First-principles data

Compound & System & Functional & Remark & Result \\
\hline
CH$_3$CH$_2$OH* → CH$_3$CH$_2$O* + H* on acac-precovered Ru(0001) (2.5 acac/nm²) & 1.59 nm² cell, acac: acetylacetonate & r2SCAN+rVV10//rev-vdW-DF2 & the same calculation in rev-vdW-DF2 missed its lab check on clean surfaces' barriers; the barrier may be too high, as the path starts above the reactants' lowest state; any barrier to entering the layer is left out & energy of the transition state relative to the gas-phase reactant -0.07 eV \\
reaction MoH2(EtCp)2* → MoH2(cyclo[C(CH2CH2)CHCHCHCH])(EtCp)* + H* on Mo(110) precovered with 9.1 CO per nm² & 1.75 nm² surface supercell & rev-vdW-DF2 & this method missed its lab check on clean surfaces' barriers; the barrier may be far too high, as the path may not begin at the reactant's lowest pose & energy of the transition state relative to the gas-phase reactant -0.74 eV; energy of the transition state less that on the clean surface, both relative to the gas 3.33 eV \\
N$_2$H$_4$(ads) → NH$_2$NH(ads) + H(ads) on Rh(111) at a CO precoverage of 9.9 nm⁻² & 1.01 nm² surface supercell & r2SCAN+rVV10//rev-vdW-DF2 & the same calculation in rev-vdW-DF2 missed its lab check on clean surfaces' barriers; any barrier to entering the layer is left out; the slab's lower magnetic state isn't used & energy of the transition state relative to the gas-phase reactant -0.87 eV \\